First-principles data

With r2SCAN, we obtain for ZrTi₄Mn₅ in P4/mmm, no. 123 a Curie temperature of 930 K, a molecular-field ordering temperature of 1130 K, a Curie–Weiss temperature of 1120 K, a spin-wave bandwidth of 556 meV, a spin-wave stiffness coefficient of 1100 meV Å² and a magnetic exchange stiffness (Aex) of 21 pJ/m.
Calculations on half-doped LSMO in I4̄2m, no. 121 with r2SCAN yield a Curie temperature of 292 K, a molecular-field ordering temperature of 339 K, a Curie–Weiss temperature of 339 K, a spin-wave bandwidth of 72 meV, a spin-wave stiffness coefficient of 326 meV Å² and a magnetic exchange stiffness (Aex) of 7.9 pJ/m. Experimentally, La0.5Sr0.5MnO3 (alloy) has a Curie temperature of 310 K (ceramic, approximate, oxygen content near 3).
Calculations on VOSe in P3m1, no. 156 with r2SCAN yield a Curie temperature of 389 K.
Calculations on CuMg7O8 in P4/mmm with r2SCAN yield a Curie temperature of 81 K, a molecular-field ordering temperature of 358 K and a spin-wave bandwidth of 571 meV.
Calculations on Sc₄Ru₇As₆ in Im3̄m, no. 229 with r2SCAN yield a Curie temperature of 12 K, a molecular-field ordering temperature of 17 K and a Curie–Weiss temperature of 17 K.
With r2SCAN+U+rVV10, we obtain for Ti₂BrCl₃ in Pmn2₁, no. 31 a Curie temperature of 30 K, a molecular-field ordering temperature of 73 K and a spin-wave bandwidth of 29 meV.
Calculations on TiCoPtGa in F4̄3m, no. 216 with r2SCAN yield a Curie temperature of 85 K, a molecular-field ordering temperature of 89 K, a Curie–Weiss temperature of 89 K, a spin-wave bandwidth of 27 meV, a spin-wave stiffness coefficient of 190 meV Å² and a magnetic exchange stiffness (Aex) of 2.7 pJ/m.
Calculations on Nb₁₄FeIr in P4/mmm, no. 123 with r2SCAN yield a Curie temperature of 237 K, a molecular-field ordering temperature of 310 K, a Curie–Weiss temperature of 310 K and a spin-wave bandwidth of 142 meV.
With r2SCAN, we obtain for Sc₅Ga₂Ge in I4/mcm, no. 140 a Curie temperature of 26 K, a molecular-field ordering temperature of 31 K, a Curie–Weiss temperature of 31 K and a spin-wave bandwidth of 140 meV.
Calculations on La₄SiSbN in Cmcm, no. 63 with r2SCAN yield a Curie temperature of 181 K, a molecular-field ordering temperature of 263 K, a Curie–Weiss temperature of 263 K and a spin-wave bandwidth of 176 meV.
With r2SCAN, we obtain for Zr₁₂Co₆Sb in Im3̄, no. 204 a Curie temperature of 13 K.
Calculations on Y₈Sn₅Bi in I4̄, no. 82 with r2SCAN yield a Curie temperature of 30 K, a molecular-field ordering temperature of 33 K, a Curie–Weiss temperature of 32 K and a spin-wave bandwidth of 196 meV.
With r2SCAN, we obtain for PdPt₄Ag in P4/mmm, no. 123 a Curie temperature of 102 K, a molecular-field ordering temperature of 134 K, a Curie–Weiss temperature of 130 K and a spin-wave bandwidth of 348 meV.
With r2SCAN, we obtain for BiHfIrO₆ in P3̄1c, no. 163 a Curie temperature of 186 K, a spin-wave stiffness coefficient of 246 meV Å² and a magnetic exchange stiffness (Aex) of 1.6 pJ/m.
With r2SCAN, we obtain for Mg₃Cr₃O₈ in R3̄m, no. 166 a Curie temperature of 108 K, a molecular-field ordering temperature of 155 K, a Curie–Weiss temperature of 155 K, a spin-wave bandwidth of 44 meV, a spin-wave stiffness coefficient of 66 meV Å² and a magnetic exchange stiffness (Aex) of 1.5 pJ/m.
Calculations on EuRu₂Si₂ in I4/mmm, no. 139 with r2SCAN+U yield a Curie temperature of 91 K, a molecular-field ordering temperature of 97 K, a Curie–Weiss temperature of 97 K and a spin-wave bandwidth of 9.7 meV. As measured, it has a Curie-Weiss temperature of -63 K.
Calculations on KMgMnBr₆ in P3̄1c, no. 163 with r2SCAN yield a Curie temperature of 57 K, a spin-wave stiffness coefficient of 56 meV Å² and a magnetic exchange stiffness (Aex) of 0.33 pJ/m.
Calculations on Cr₃Mn in P4/mmm, no. 123 with r2SCAN (remark: may be wrong, to judge by measurements) yield a Curie temperature of 2770 K, a molecular-field ordering temperature of 3850 K, a Curie–Weiss temperature of -5500 K, a spin-wave bandwidth of 806 meV, a spin-wave stiffness coefficient of 9060 meV Å² and a magnetic exchange stiffness (Aex) of 61 pJ/m.
With r2SCAN, we obtain for TaVMoO₆ in P3̄1c, no. 163 a Curie temperature of 324 K, a spin-wave stiffness coefficient of 210 meV Å² and a magnetic exchange stiffness (Aex) of 3.4 pJ/m.
Calculations on BiNi₂InO₆ in R3, no. 146 with r2SCAN yield a Curie temperature of 150 K, a molecular-field ordering temperature of 207 K, a Curie–Weiss temperature of -215 K and a spin-wave bandwidth of 59 meV.
Calculations on Ag₆ReBr₁₂ in R3̄, no. 148 with r2SCAN yield a Curie temperature of 140 K, a molecular-field ordering temperature of 186 K, a Curie–Weiss temperature of 186 K and a spin-wave bandwidth of 124 meV.
Calculations on Ni₄PtIn in F4̄3m, no. 216 with r2SCAN yield a Curie temperature of 140 K.
With r2SCAN, we obtain for PdPt₄Cu in P4/mmm, no. 123 a Curie temperature of 168 K, a molecular-field ordering temperature of 214 K and a Curie–Weiss temperature of 207 K.
With r2SCAN, we obtain for LaCo₂Si in Cmcm, no. 63 a Curie temperature of 518 K, a spin-wave stiffness coefficient of 4890 meV Å² and a magnetic exchange stiffness (Aex) of 11 pJ/m.
Calculations on Zr₃FeZn₂ in Cmmm, no. 65 with r2SCAN yield a Curie temperature of 470 K and a spin-wave bandwidth of 343 meV.
Calculations on ZrNi₄As₂ in P4₂/mnm, no. 136 with r2SCAN yield a Curie temperature of 16 K, a molecular-field ordering temperature of 20 K, a Curie–Weiss temperature of 20 K, a spin-wave stiffness coefficient of 284 meV Å² and a magnetic exchange stiffness (Aex) of 0.60 pJ/m.
Calculations on MnPdRuO₆ in C2/c, no. 15 with r2SCAN yield a Curie temperature of 244 K, a molecular-field ordering temperature of 360 K, a spin-wave bandwidth of 74 meV, a spin-wave stiffness coefficient of 718 meV Å² and a magnetic exchange stiffness (Aex) of 3.0 pJ/m.
Calculations on Ba8EuB6N12 in Pm-3m with r2SCAN+U yield a Curie temperature of 0.85 K, a molecular-field ordering temperature of 1.2 K, a Curie–Weiss temperature of 1.2 K, a spin-wave bandwidth of 0.17 meV, a spin-wave stiffness coefficient of 0.92 meV Å² and a magnetic exchange stiffness (Aex) of 0.01 pJ/m.
With r2SCAN+U, we obtain for B2 europium selenide a Curie temperature of 19 K, a molecular-field ordering temperature of 36 K, a Curie–Weiss temperature of 36 K, a spin-wave bandwidth of 5.2 meV, a spin-wave stiffness coefficient of 2.0 meV Å² and a magnetic exchange stiffness (Aex) of 0.11 pJ/m. As measured, EuSe (NaCl type, Fm-3m) has a Curie-Weiss temperature of 9 K. As measured, EuSe (phase not stated) has a Curie temperature of 2.8 K (antiferromagnetic phase at higher temperature, up to 4.6 K).
With r2SCAN, we obtain for Y4CoGa3 in Pmm2 a Curie temperature of 284 K.
Calculations on In₄CrCl₇ in C2/m, no. 12 with r2SCAN yield a Curie temperature of 79 K, a molecular-field ordering temperature of 352 K, a Curie–Weiss temperature of 352 K and a spin-wave bandwidth of 112 meV.
Calculations on LaY2Pt in Pnma with r2SCAN yield a Curie temperature of 48 K, a molecular-field ordering temperature of 56 K, a Curie–Weiss temperature of 55 K and a spin-wave bandwidth of 158 meV.